DFT results

* orthorhombic V₂NbB₄ (space group Immm): r²SCAN niobium 4d occupation number per atom 4.1, niobium 4d band centre (filled states only, Fermi level at zero) -4.52 eV, vanadium 3d occupation number per atom 3.9, vanadium 3d band centre (filled states only, Fermi level at zero) -2.64 eV, boron 2p occupation number per atom 2.5, boron 2p band centre (filled states only, Fermi level at zero) -5.24 eV
* rhombohedral Ir₅Mg (space group R32): r²SCAN iridium 5d occupation number per atom 8.0, iridium 5d band centre (filled states only, Fermi level at zero) -3.74 eV
* Y2MnRu3 (space group R-3m): r²SCAN yttrium 4d occupation number per atom 2.1, yttrium 4d band centre (filled states only, Fermi level at zero) -2.10 eV, manganese 3d occupation number per atom 5.5, manganese 3d band centre (filled states only, Fermi level at zero) -2.79 eV, ruthenium 4d occupation number per atom 7.4, ruthenium 4d band centre (filled states only, Fermi level at zero) -2.27 eV
* Na4ThW4O16 (space group I41/a): r²SCAN oxygen 2p occupation number per atom 4.8, mean energy of the filled oxygen 2p states measured from the valence band edge -1.73 eV
* orthorhombic CuPdLa₂Ge₄ (space group Amm2): r²SCAN lanthanum 5d occupation number per atom 2.1, lanthanum 5d band centre (filled states only, Fermi level at zero) -2.58 eV, lanthanum 4f occupation number per atom 0.2, lanthanum 4f band centre (filled states only, Fermi level at zero) -1.73 eV, palladium 4d occupation number per atom 9.2, palladium 4d band centre (filled states only, Fermi level at zero) -3.94 eV
* tetragonal IrLaBa₂O₆ (space group P4₂/m): r²SCAN barium 5p occupation number per atom 5.9, mean energy of the filled barium 5p states measured from the valence band edge -12.40 eV, lanthanum 5d occupation number per atom 1.3, mean energy of the filled lanthanum 5d states measured from the valence band edge -3.62 eV, lanthanum 4f occupation number per atom 0.3, mean energy of the filled lanthanum 4f states measured from the valence band edge -2.74 eV
* La2OS2 (space group Cmc21): r²SCAN sulfur 3p occupation number per atom 4.7, mean energy of the filled sulfur 3p states measured from the valence band edge -1.28 eV
* trigonal GaPbLiF₆ (space group P312): r²SCAN gallium 4p occupation number per atom 0.6, mean energy of the filled gallium 4p states measured from the valence band edge -4.09 eV, fluorine 2p occupation number per atom 5.6, mean energy of the filled fluorine 2p states measured from the valence band edge -2.74 eV
* monoclinic CrInCoS₃ (space group P2₁/m): r²SCAN cobalt 3d occupation number per atom 7.6, cobalt 3d band centre (filled states only, Fermi level at zero) -2.74 eV, indium 5s occupation number per atom 1.8, indium 5s band centre (filled states only, Fermi level at zero) -3.41 eV, indium 5p occupation number per atom 1.0, chromium 3d occupation number per atom 4.8
* orthorhombic RhOsEuB₂ (space group F222): r²SCAN rhodium 4d occupation number per atom 8.2, rhodium 4d band centre (filled states only, Fermi level at zero) -2.97 eV, boron 2p occupation number per atom 2.3, boron 2p band centre (filled states only, Fermi level at zero) -3.52 eV
* Cu2MgSe2 (space group Pnnm): r²SCAN copper 3d occupation number per atom 9.8, mean energy of the filled copper 3d states measured from the valence band edge -2.35 eV, selenium 4p occupation number per atom 5.1, mean energy of the filled selenium 4p states measured from the valence band edge -4.05 eV
* tetragonal Sn₂Ti₄N (space group I4/mmm): r²SCAN titanium 3d occupation number per atom 2.9, titanium 3d band centre (filled states only, Fermi level at zero) -2.09 eV, tin 5s occupation number per atom 1.4, tin 5s band centre (filled states only, Fermi level at zero) -8.17 eV, tin 5p occupation number per atom 3.1, tin 5p band centre (filled states only, Fermi level at zero) -2.91 eV
* Tl2AgNbS4 (space group Fddd): r²SCAN+rVV10 thallium 6s occupation number per atom 1.9, mean energy of the filled thallium 6s states measured from the valence band edge -4.07 eV, thallium 6p occupation number per atom 0.9, silver 4d occupation number per atom 9.7, mean energy of the filled silver 4d states measured from the valence band edge -3.57 eV, niobium 4d occupation number per atom 4.0
* AcZnSnH (space group P3m1): r²SCAN actinium 6d occupation number per atom 2.2, mean energy of the filled actinium 6d states measured from the valence band edge -3.16 eV, actinium 5f occupation number per atom 0.5, mean energy of the filled actinium 5f states measured from the valence band edge -3.00 eV, zinc 3d occupation number per atom 9.9, mean energy of the filled zinc 3d states measured from the valence band edge -7.76 eV
* tetragonal Cd₂K₃Cl₇ (space group I4/mmm): r²SCAN+rVV10 potassium 3p occupation number per atom 6.0, mean energy of the filled potassium 3p states measured from the valence band edge -11.77 eV, cadmium 4d occupation number per atom 10, mean energy of the filled cadmium 4d states measured from the valence band edge -6.65 eV, chlorine 3p occupation number per atom 5.7, mean energy of the filled chlorine 3p states measured from the valence band edge -1.27 eV
* cubic IrMn₂V (space group Fm-3m): r²SCAN vanadium 3d occupation number per atom 3.9, vanadium 3d band centre (filled states only, Fermi level at zero) -1.53 eV, manganese 3d occupation number per atom 5.7, manganese 3d band centre (filled states only, Fermi level at zero) -2.31 eV, iridium 5d occupation number per atom 8.1, iridium 5d band centre (filled states only, Fermi level at zero) -2.91 eV
* hexagonal AlRhNb (space group P6₃/mmc): r²SCAN niobium 4d occupation number per atom 4.2, niobium 4d band centre (filled states only, Fermi level at zero) -2.67 eV, rhodium 4d occupation number per atom 8.4, rhodium 4d band centre (filled states only, Fermi level at zero) -3.12 eV, aluminum 3p occupation number per atom 2.1, aluminum 3p band centre (filled states only, Fermi level at zero) -3.49 eV
* La4P3Se (space group Cmmm): r²SCAN+rVV10 lanthanum 5d occupation number per atom 1.9, lanthanum 4f occupation number per atom 0.2, lanthanum 4f band centre (filled states only, Fermi level at zero) -2.21 eV, phosphorus 3p occupation number per atom 3.8, phosphorus 3p band centre (filled states only, Fermi level at zero) -2.36 eV, selenium 4p occupation number per atom 4.5
* orthorhombic NiMg₄Sr (space group Pmma): r²SCAN nickel 3d occupation number per atom 9.2, nickel 3d band centre (filled states only, Fermi level at zero) -1.43 eV
* 2H-LiTaS2 (space group P63/mmc): r²SCAN tantalum 5d occupation number per atom 4.0, sulfur 3p occupation number per atom 4.7, mean energy of the filled sulfur 3p states measured from the valence band edge -5.00 eV
* cubic IrNiZrHf (space group F-43m): r²SCAN hafnium 5d occupation number per atom 3.0, hafnium 5d band centre (filled states only, Fermi level at zero) -3.15 eV, zirconium 4d occupation number per atom 3.1, zirconium 4d band centre (filled states only, Fermi level at zero) -3.09 eV, nickel 3d occupation number per atom 8.9, nickel 3d band centre (filled states only, Fermi level at zero) -2.06 eV
* LiClO2 (space group P42/ncm): r²SCAN+rVV10 chlorine 3p occupation number per atom 3.6, mean energy of the filled chlorine 3p states measured from the valence band edge -5.80 eV, oxygen 2p occupation number per atom 4.7, mean energy of the filled oxygen 2p states measured from the valence band edge -3.83 eV
* monoclinic Pd₃La₂Si₂ (space group C2/m): r²SCAN lanthanum 5d occupation number per atom 2.2, lanthanum 5d band centre (filled states only, Fermi level at zero) -2.25 eV, lanthanum 4f occupation number per atom 0.2, lanthanum 4f band centre (filled states only, Fermi level at zero) -1.91 eV, palladium 4d occupation number per atom 9.2, palladium 4d band centre (filled states only, Fermi level at zero) -3.49 eV
* La4ZnAl3 (space group R-3m): r²SCAN lanthanum 5d occupation number per atom 2.4, lanthanum 5d band centre (filled states only, Fermi level at zero) -1.73 eV, lanthanum 4f occupation number per atom 0.2, lanthanum 4f band centre (filled states only, Fermi level at zero) -0.91 eV, zinc 3d occupation number per atom 10, zinc 3d band centre (filled states only, Fermi level at zero) -7.17 eV